First-principles data

* InSe (No. 12): r2SCAN+D3(BJ) volume per atom 29 Å³ per atom
* LiCa2AgBr6 (R3): HSE06 hybrid DFT volume per atom 29 Å³ per atom
* LaLu2F3At6 (No. 8): BEEF-vdW volume per atom 33 Å³ per atom
* PbZn3Se3Te (No. 25): DFT-LDA volume per atom 26 Å³ per atom